θ-TaN(0001), with a full layer of NH in the places of the next N, Ta atom (in Cl3Ta; bonded to 3 Cl, and to 3 N of the surface) of the adsorbed product of the step N-TaCl4* + H → N-TaCl3* + HCl (earlier: TaCl5 binds at N-H and loses Cl as HCl), coverage 1.12 per nm² | r²SCAN on r²SCAN+rVV10 geometries (remark: an idealized termination; the program warned about the relaxation's electronic state; the product may have lower forms) | Bader charge on Ta in the ground state 2.47 e | Bader charge of Ta with the core hole (hole charge included) 2.08 e | adsorbate Bader electron gain in the core-hole state (overstates charge transfer) 1.20